{"compound": "zinc-blende GaBi", "space_group": "F-43m", "system": "Se substituting for Bi, 25% Se", "method": "PBEsol", "remark": "doubtful", "DOS within ~0.4 eV of E_F [states/eV per atom]": 0.256}
{"compound": "HfAu₂", "space_group": "I4/mmm", "system": "Nb_Hf center, 1 out of 9", "method": "PBEsol", "DOS within ~0.4 eV of E_F [states/eV per atom]": 0.470}
{"compound": "Nb₃WO₈", "space_group": "C2/m", "method": "PBEsol", "DOS within ~0.4 eV of E_F [states/eV per atom]": 0.445}
{"compound": "Cu₅ZnS₄Te₂", "space_group": "P3m1", "method": "PBE+D4", "DOS within ~0.4 eV of E_F [states/eV per atom]": 0.410}
{"compound": "Lu₂AgTl", "space_group": "Fm-3m", "method": "PBEsol", "DOS within ~0.4 eV of E_F [states/eV per atom]": 0.699}
{"compound": "Nb3As", "space_group": "Pm-3n", "system": "Ge substituting for As, 12.5% Ge", "method": "TPSS", "DOS within ~0.4 eV of E_F [states/eV per atom]": 0.772}
{"compound": "ditantalum nitride", "space_group": "P-3m1", "system": "Se_N center, 1 out of 9", "method": "PBEsol", "DOS within ~0.4 eV of E_F [states/eV per atom]": 0.445}
{"compound": "Fe₂PdCo₃Ni₃", "space_group": "P31m", "method": "optB88-vdW", "DOS within ~0.4 eV of E_F [states/eV per atom]": 1.188, "degree of spin polarisation around E_F [%]": -56.39, "maximum spin magnetic moment on a single atom [Bohr magnetons]": 2.513}
{"compound": "InGaPSb", "space_group": "P3m1", "system": "neutral V_P center, 36-atom supercell", "method": "PBEsol", "DOS within ~0.4 eV of E_F [states/eV per atom]": 0.200}
{"compound": "SnGe", "space_group": "Imm2", "system": "As substituting for Ge (site 2 of 5), 10% As", "method": "r2SCAN", "DOS within ~0.4 eV of E_F [states/eV per atom]": 0.188}
{"compound": "cubic Laves phase ScAl₂", "system": "Hf_Sc center, 1 out of 8", "method": "r2SCAN", "DOS within ~0.4 eV of E_F [states/eV per atom]": 0.463}
{"compound": "GeC₂Si₅", "space_group": "Amm2", "system": "neutral Hᵢ center, 32-atom supercell", "method": "r2SCAN+rVV10", "DOS within ~0.4 eV of E_F [states/eV per atom]": 0.164}
{"compound": "Si2CGe", "space_group": "P-4m2", "method": "PBE", "DOS within ~0.4 eV of E_F [states/eV per atom]": 0.148}
{"compound": "selenium", "space_group": "Pm-3m", "method": "PBE", "DOS within ~0.4 eV of E_F [states/eV per atom]": 0.511}
{"compound": "TaSnS₃Se", "space_group": "Pm", "system": "Sb_Sn center, 1 out of 4", "method": "r2SCAN+rVV10", "DOS within ~0.4 eV of E_F [states/eV per atom]": 0.273}
{"compound": "Co₂PtNi₉", "space_group": "P4/mmm", "system": "Cu_Ni center (site 4 of 4), with 11.1% copper", "method": "PBEsol", "DOS within ~0.4 eV of E_F [states/eV per atom]": 1.420, "degree of spin polarisation around E_F [%]": -67.49, "net spin magnetic moment per cell [Bohr magnetons]": 8.87, "maximum spin magnetic moment on a single atom [Bohr magnetons]": 1.875}